Computed values

1. ordered Ta₀.₅Nb₀.₅C (P6̄), +2.4% biaxial strain in the (0001) plane, other dimensions held: PBEsol theoretical bandgap 0.00 eV
2. GeZn₃O₄ (P3m1): MACE-MPA-0 (machine-learned potential) formation enthalpy -1.37 eV per atom
3. ordered Zr₀.₅Ti₀.₅SiO₄ (P321), P321 order with 0% unlike pairs: MACE-MPA-0 (machine-learned potential) formation enthalpy -3.05 eV per atom
4. Ag₄FCl₃ (P4/mmm): PBEsol theoretical bandgap 0.48 eV
5. Ti₂VPtGe₄ (Pm), at 4 GPa: r²SCAN+rVV10 electronic density of states near the Fermi level (within about 0.2 eV) 0.504 states/eV per atom
6. ordered Sn₀.₂Ge₀.₁Si₀.₇ (Cm), -1% biaxial strain in the (010) plane: GFN1-xTB (tight binding) V/N 23.5 A^3/atom
7. PbHgTe2 (R3m), +3.6% biaxial strain in the (0001) plane, other dimensions held: r²SCAN+D3(BJ) hole conductivity effective mass (directional harmonic mean) 0.553 mₑ, ΔE vs. the undeformed cell 19.81 meV per atom, average in-plane stress (tensile positive) 2.190 GPa
8. TeO3 (R-3c), at 10 GPa: PBE (remark: without LO-TO splitting) maximum zone-center phonon frequency (no LO-TO splitting) 810 cm⁻¹
9. Hg₃S₂Se (P3m1): PET-MAD-S 1.6+D3(BJ) (machine-learned potential) arithmetic mean of the Voigt and Reuss shear moduli 12.06 GPa, E_VRH 33.65 GPa, elastic constant C11 70.47 GPa, elastic constant C12 48.58 GPa, elastic constant C13 40.10 GPa, elastic constant C33 82.75 GPa
10. Co₂PtSi₆ (Immm), -1.5% biaxial strain in the (100) plane: PET-OMat-S (machine-learned potential) V/N 13.7 A^3/atom
11. Pb3S2Se (P-3m1): PBE incompressibility 52 GPa
12. ordered MgHf₀.₅Zr₀.₅O₃ (Fm3̄m): HSE06@PBE theoretical bandgap 2.23 eV
13. Os₂MgZn₄Ga (R3̄m): PET-OMAD-S (machine-learned potential) V/N 14.0 A^3/atom
14. ZrTi3Si3Ge (Pm), +1.2% biaxial strain in the (001) plane: r²SCAN electronic density of states near the Fermi level (within about 0.2 eV) 0.361 states/eV per atom, ΔE vs. the undeformed cell 3.677 meV per atom, average in-plane stress (tensile positive) 3.161 GPa
15. ordered HgS₀.₅Te₀.₅ (Cm): PET-OMat-S (machine-learned potential) formation enthalpy -0.12 eV per atom
16. ordered BaZr₀.₅Hf₀.₅O₃ (P4/mmm): SevenNet-l3i5 (machine-learned potential) V/N 15.1 A^3/atom
17. ordered Cd₀.₅Hg₀.₂₅Zn₀.₂₅S (P3m1), P3m1 order with 10% unlike pairs: PBEsol V/N 23.6 A^3/atom
18. SnTe (Cmcm): PW91 (remark: doubtful: it includes the strain energy of another functional's geometry) formation enthalpy -0.24 eV per atom [experimental value: SnTe (cubic, Fm-3m): formation enthalpy = -0.317 eV/atom]
19. ordered Ba₀.₅Sr₀.₅RuO₃ (Fm3̄m): PBEsol D_calc 7.080 g/cm3, avg. NN distance r_NN 2.135 Å, a 7.888 Å, mean distance d_avg of the 6 nearest atoms from the Ru site 1.972 Å
20. Sn15C (Amm2): SevenNet-0 (machine-learned potential) (remark: without LO-TO splitting) maximum zone-center phonon frequency (no LO-TO splitting) 471 cm⁻¹
21. Cd₃SeTe₂ (Imm2): bond-order (force field) V/N 31.7 A^3/atom
22. YLuSi₂O₇ (C2), -2.25% biaxial strain in the (001) plane, other dimensions held: MACE-MPA-0+D3(BJ) (machine-learned potential) ΔE vs. the undeformed cell 14.09 meV per atom, average in-plane stress (tensile positive) -8.143 GPa
23. B₂AsSb (P4̄m2), -1% biaxial strain in the (001) plane: LDA (remark: without LO-TO splitting) maximum zone-center phonon frequency (no LO-TO splitting) 696 cm⁻¹
24. W₂MoSi₆ (C2/m), +1% biaxial strain in the (001) plane: PBEsol largest W–ligand distance in the first coordination shell 2.638 Å, strain perpendicular to the (001) plane -0.345 %
25. Ga₂AlP₃ (Cm): GFN1-xTB (tight binding) energy relative to the Imm2 ordering 2.693 meV per atom
26. VMnFe₄ (P6̄m2): PBEsol (remark: doubtful) highest spin moment of any atom 2.742 Bohr magnetons
27. bcc V, at 5 GPa: PW91 theoretical bandgap 0.00 eV [experimental value: V (Im-3m) at ambient pressure: band gap = 0 eV (a metal, no gap)]
28. ordered Ga₀.₅Al₀.₅As₀.₅Sb₀.₅ (R3m): PBEsol lowest zone-center optical phonon frequency (negative if imaginary) 52.25 cm⁻¹
29. B2 KCl: PBE ΔE relative to the B1 phase 77.86 meV per atom
30. ordered InTe₀.₂₅Se₀.₂₅S₀.₅ (P3m1): rVV10 lowest zone-center optical phonon frequency (negative if imaginary) 20.15 cm⁻¹
31. ordered W₀.₇₅Mo₀.₂₅S₁.₅Te₀.₅ (Pm): r²SCAN+D3(BJ) a 5.607 Å, unit-cell edge length b 3.259 Å, c-axis length 13.14 Å, D_calc 7.579 g/cm3, avg. NN distance r_NN 2.450 Å, interaxial angle β in the conventional cell 92.27 °
32. LaLuAl₂O₆ (I4̄2m): PBE+D3(BJ) electron effective mass m* 0.75 mₑ